Calculations on SnW₂S₅Te (space group Cm, #8) with HISS yield a calculated VBM–CBM gap of 0.93 eV.

Calculations on AlTa₄Si (space group I422, #97) with vdW-DF2 (remark: without LO-TO splitting) yield a highest-frequency Γ mode without LO–TO splitting of 421 1/cm.

Calculations on HgGePAs (space group I2₁2₁2₁, #24) with MGGAC yield an electron effective mass of 0.06 m0.

With DFT (r2SCAN), we obtain for GaTiSr₂N (space group P4/mmm, #123) a formation enthalpy of -0.64 eV atom⁻¹.